SrPtAuIn [R3m], Sn incorporated on the In sublattice (Sn_In), 1-in-8 replacement by r²SCAN -> lattice constant a 4.673 Å, lattice constant c 15.66 Å, mean distance from the doped site to its 6 nearest neighbours 2.776 Å, change in volume per atom 0.115 %